Computed values

- half-Heusler HfRhSb [#216], absolute temperature 300 K: r2SCAN cubic-to-harmonic force ratio in percent at classical thermal displacements 13, 100 × τ<sub>4ph</sub>⁻¹/τ<sub>total</sub>⁻¹ for heat-carrying modes 4, off-diagonal contribution to lattice thermal conductivity in percent 0.00
- C14 TaCo<sub>2</sub>, absolute temperature 300 K: r2SCAN cubic-to-harmonic force ratio in percent at classical thermal displacements 12, 100 × τ<sub>4ph</sub>⁻¹/τ<sub>total</sub>⁻¹ for heat-carrying modes 8, off-diagonal contribution to lattice thermal conductivity in percent 3
- CsKYb<sub>2</sub>P<sub>2</sub> [#99], absolute temperature 300 K: r²SCAN+rVV10 cubic-to-harmonic force ratio in percent at classical thermal displacements 22, 100 × τ<sub>4ph</sub>⁻¹/τ<sub>total</sub>⁻¹ for heat-carrying modes 25, off-diagonal contribution to lattice thermal conductivity in percent 7
- Nd<sub>3</sub>Si<sub>2</sub>O<sub>8</sub>Cl [#15], absolute temperature 600 K: r2SCAN cubic-to-harmonic force ratio in percent at classical thermal displacements 20, 100 × τ<sub>4ph</sub>⁻¹/τ<sub>total</sub>⁻¹ for heat-carrying modes 21, off-diagonal contribution to lattice thermal conductivity in percent 47
- CuIrSiS4 [Imma], at 600 K: r2SCAN cubic-to-harmonic force ratio in percent at classical thermal displacements 19, 100 × τ<sub>4ph</sub>⁻¹/τ<sub>total</sub>⁻¹ for heat-carrying modes 10, off-diagonal contribution to lattice thermal conductivity in percent 4
- Ba3ZnSb2O9 [P-3m1], at 600 K: r2SCAN cubic-to-harmonic force ratio in percent at classical thermal displacements 22, 100 × τ<sub>4ph</sub>⁻¹/τ<sub>total</sub>⁻¹ for heat-carrying modes 14, off-diagonal contribution to lattice thermal conductivity in percent 27
- VFeRuAl [#216], absolute temperature 600 K: r2SCAN cubic-to-harmonic force ratio in percent at classical thermal displacements 13, 100 × τ<sub>4ph</sub>⁻¹/τ<sub>total</sub>⁻¹ for heat-carrying modes 8, off-diagonal contribution to lattice thermal conductivity in percent 1
- SrBiO(AsO<sub>4</sub>) [#2], absolute temperature 600 K: r2SCAN cubic-to-harmonic force ratio in percent at classical thermal displacements 22, 100 × τ<sub>4ph</sub>⁻¹/τ<sub>total</sub>⁻¹ for heat-carrying modes 15, off-diagonal contribution to lattice thermal conductivity in percent 23
- Sr<sub>2</sub>ScGaO<sub>5</sub> [#46], absolute temperature 600 K: r2SCAN cubic-to-harmonic force ratio in percent at classical thermal displacements 24, 100 × τ<sub>4ph</sub>⁻¹/τ<sub>total</sub>⁻¹ for heat-carrying modes 17, off-diagonal contribution to lattice thermal conductivity in percent 39
- Sr<sub>2</sub>HfSnO<sub>6</sub> [#14], absolute temperature 300 K: r2SCAN cubic-to-harmonic force ratio in percent at classical thermal displacements 14, 100 × τ<sub>4ph</sub>⁻¹/τ<sub>total</sub>⁻¹ for heat-carrying modes 9, off-diagonal contribution to lattice thermal conductivity in percent 10
- NiSnO<sub>3</sub> [#161], absolute temperature 600 K: r²SCAN+U cubic-to-harmonic force ratio in percent at classical thermal displacements 21, 100 × τ<sub>4ph</sub>⁻¹/τ<sub>total</sub>⁻¹ for heat-carrying modes 5, off-diagonal contribution to lattice thermal conductivity in percent 5
- ThSnI6 [P-31c], at 300 K: r²SCAN+rVV10 cubic-to-harmonic force ratio in percent at classical thermal displacements 25, 100 × τ<sub>4ph</sub>⁻¹/τ<sub>total</sub>⁻¹ for heat-carrying modes 20, off-diagonal contribution to lattice thermal conductivity in percent 35
- CaGaO(BO3) [Ccc2], at 300 K: r2SCAN cubic-to-harmonic force ratio in percent at classical thermal displacements 14, 100 × τ<sub>4ph</sub>⁻¹/τ<sub>total</sub>⁻¹ for heat-carrying modes 15, off-diagonal contribution to lattice thermal conductivity in percent 13
- CuMg(SO<sub>4</sub>)<sub>2</sub> [#14], absolute temperature 300 K: r2SCAN cubic-to-harmonic force ratio in percent at classical thermal displacements 13, 100 × τ<sub>4ph</sub>⁻¹/τ<sub>total</sub>⁻¹ for heat-carrying modes 16, off-diagonal contribution to lattice thermal conductivity in percent 9
- Sr<sub>2</sub>Fe<sub>3</sub>O<sub>3</sub>Se<sub>2</sub> [#55], absolute temperature 600 K: r2SCAN cubic-to-harmonic force ratio in percent at classical thermal displacements 28, 100 × τ<sub>4ph</sub>⁻¹/τ<sub>total</sub>⁻¹ for heat-carrying modes 24, off-diagonal contribution to lattice thermal conductivity in percent 33
- mullite-type LaMn<sub>2</sub>O<sub>5</sub>, absolute temperature 300 K: r²SCAN+U cubic-to-harmonic force ratio in percent at classical thermal displacements 14, 100 × τ<sub>4ph</sub>⁻¹/τ<sub>total</sub>⁻¹ for heat-carrying modes 2, off-diagonal contribution to lattice thermal conductivity in percent 3
- Ir<sub>4</sub>Si<sub>5</sub> [#11], absolute temperature 300 K: r2SCAN cubic-to-harmonic force ratio in percent at classical thermal displacements 14, 100 × τ<sub>4ph</sub>⁻¹/τ<sub>total</sub>⁻¹ for heat-carrying modes 5, off-diagonal contribution to lattice thermal conductivity in percent 3
- Co<sub>4</sub>MnSe<sub>8</sub> [#216], absolute temperature 300 K: r2SCAN cubic-to-harmonic force ratio in percent at classical thermal displacements 18, 100 × τ<sub>4ph</sub>⁻¹/τ<sub>total</sub>⁻¹ for heat-carrying modes 5, off-diagonal contribution to lattice thermal conductivity in percent 1
- Hf<sub>3</sub>Ni<sub>4</sub>Sb<sub>2</sub>As<sub>2</sub> [#121], absolute temperature 600 K: r2SCAN cubic-to-harmonic force ratio in percent at classical thermal displacements 19, 100 × τ<sub>4ph</sub>⁻¹/τ<sub>total</sub>⁻¹ for heat-carrying modes 5, off-diagonal contribution to lattice thermal conductivity in percent 5
- Zn<sub>3</sub>WN<sub>4</sub> [#121], absolute temperature 300 K: r2SCAN cubic-to-harmonic force ratio in percent at classical thermal displacements 16, 100 × τ<sub>4ph</sub>⁻¹/τ<sub>total</sub>⁻¹ for heat-carrying modes 9, off-diagonal contribution to lattice thermal conductivity in percent 0.00
- Ni<sub>5</sub>O<sub>8</sub> [#12], absolute temperature 600 K: r²SCAN+U cubic-to-harmonic force ratio in percent at classical thermal displacements 19, 100 × τ<sub>4ph</sub>⁻¹/τ<sub>total</sub>⁻¹ for heat-carrying modes 5, off-diagonal contribution to lattice thermal conductivity in percent 3
- W<sub>3</sub>MoTe<sub>2</sub>Se<sub>6</sub> [#187], absolute temperature 300 K: r²SCAN+rVV10 cubic-to-harmonic force ratio in percent at classical thermal displacements 12, 100 × τ<sub>4ph</sub>⁻¹/τ<sub>total</sub>⁻¹ for heat-carrying modes 2, off-diagonal contribution to lattice thermal conductivity in percent 0.00
- GeVO<sub>4</sub> [#109], absolute temperature 300 K: r²SCAN+U cubic-to-harmonic force ratio in percent at classical thermal displacements 12, 100 × τ<sub>4ph</sub>⁻¹/τ<sub>total</sub>⁻¹ for heat-carrying modes 4, off-diagonal contribution to lattice thermal conductivity in percent 3
- K3B6O10Br [R3m], at 600 K: r2SCAN cubic-to-harmonic force ratio in percent at classical thermal displacements 17, 100 × τ<sub>4ph</sub>⁻¹/τ<sub>total</sub>⁻¹ for heat-carrying modes 29, off-diagonal contribution to lattice thermal conductivity in percent 40
- ScGaAl<sub>2</sub>S<sub>6</sub> [#15], absolute temperature 300 K: r2SCAN cubic-to-harmonic force ratio in percent at classical thermal displacements 18, 100 × τ<sub>4ph</sub>⁻¹/τ<sub>total</sub>⁻¹ for heat-carrying modes 26, off-diagonal contribution to lattice thermal conductivity in percent 33
- AlSnO<sub>3</sub> [#162], absolute temperature 600 K: r2SCAN cubic-to-harmonic force ratio in percent at classical thermal displacements 20, 100 × τ<sub>4ph</sub>⁻¹/τ<sub>total</sub>⁻¹ for heat-carrying modes 6, off-diagonal contribution to lattice thermal conductivity in percent 4
- Lu2SiO5 [P21/c], at 600 K: r2SCAN cubic-to-harmonic force ratio in percent at classical thermal displacements 19, 100 × τ<sub>4ph</sub>⁻¹/τ<sub>total</sub>⁻¹ for heat-carrying modes 13, off-diagonal contribution to lattice thermal conductivity in percent 27
- Y<sub>2</sub>Te<sub>3</sub> [#70], absolute temperature 300 K: r²SCAN+rVV10 cubic-to-harmonic force ratio in percent at classical thermal displacements 19, 100 × τ<sub>4ph</sub>⁻¹/τ<sub>total</sub>⁻¹ for heat-carrying modes 5, off-diagonal contribution to lattice thermal conductivity in percent 6
- MgSn(PO4)2 [C2/m], at 600 K: r2SCAN cubic-to-harmonic force ratio in percent at classical thermal displacements 18, 100 × τ<sub>4ph</sub>⁻¹/τ<sub>total</sub>⁻¹ for heat-carrying modes 11, off-diagonal contribution to lattice thermal conductivity in percent 11
- Sr<sub>2</sub>TeF<sub>2</sub> [#139], absolute temperature 600 K: r2SCAN cubic-to-harmonic force ratio in percent at classical thermal displacements 27, 100 × τ<sub>4ph</sub>⁻¹/τ<sub>total</sub>⁻¹ for heat-carrying modes 18, off-diagonal contribution to lattice thermal conductivity in percent 8
- SrSc<sub>2</sub>O<sub>4</sub> [#62], absolute temperature 600 K: r2SCAN cubic-to-harmonic force ratio in percent at classical thermal displacements 19, 100 × τ<sub>4ph</sub>⁻¹/τ<sub>total</sub>⁻¹ for heat-carrying modes 8, off-diagonal contribution to lattice thermal conductivity in percent 20
- Li<sub>5</sub>TcO<sub>6</sub> [#12], absolute temperature 300 K: r2SCAN cubic-to-harmonic force ratio in percent at classical thermal displacements 20, 100 × τ<sub>4ph</sub>⁻¹/τ<sub>total</sub>⁻¹ for heat-carrying modes 13, off-diagonal contribution to lattice thermal conductivity in percent 15